Simulation summary

At the r2SCAN level, rhombohedral Al8ZrLa3 (R3m, rhombohedral) shows a DOS at the Fermi level of 0.51 per eV per atom.
According to r2SCAN, hexagonal Ga3PdNb2 (P63/mmc, hexagonal) has a DOS at the Fermi level of 0.27 per eV per atom.
According to r2SCAN, Sc2HfCo3 (P-3m1) has a DOS at the Fermi level of 0.37 per eV per atom.
According to r2SCAN, SrAuSi2 (P21/m) has a DOS at the Fermi level of 0.23 per eV per atom.
At the r2SCAN level, trigonal Cu2Pd7 (P-31m, trigonal) shows a DOS at the Fermi level of 1.26 per eV per atom.
According to r2SCAN, orthorhombic Al6Zr5Sc (Immm, orthorhombic) has a DOS at the Fermi level of 0.69 per eV per atom.
At the r2SCAN level, rhombohedral SnZnPd4Sc2 (R-3m, rhombohedral) shows a DOS at the Fermi level of 0.34 per eV per atom.
At the r2SCAN level, monoclinic Ir4Fe3W (C2/m, monoclinic) shows a DOS at the Fermi level of 0.61 per eV per atom.
At the r2SCAN level, tetragonal Ru2Ba3O7 (I4/mmm, tetragonal) shows a DOS at the Fermi level of 0.17 per eV per atom.
According to r2SCAN, orthorhombic AuPd2Mg3Gd2La (Amm2, orthorhombic) has a DOS at the Fermi level of 0.69 per eV per atom.
At the r2SCAN level, tetragonal Ga3ZnPt4Ca2 (P-4m2, tetragonal) shows a DOS at the Fermi level of 0.35 per eV per atom.
According to r2SCAN, tetragonal Zn4AgMn (P4/mmm, tetragonal) has a DOS at the Fermi level of 0.33 per eV per atom.
At the r2SCAN level, trigonal W7V2 (P-3m1, trigonal) shows a DOS at the Fermi level of 0.38 per eV per atom.
According to r2SCAN, orthorhombic Zn6ZrSc (Amm2, orthorhombic) has a DOS at the Fermi level of 0.35 per eV per atom.
According to r2SCAN, La3Co4Al2 (C2/m) has a DOS at the Fermi level of 0.63 per eV per atom.
According to r2SCAN, tetragonal PbAu2Yb2 (P4/mbm, tetragonal) has a DOS at the Fermi level of 0.81 per eV per atom.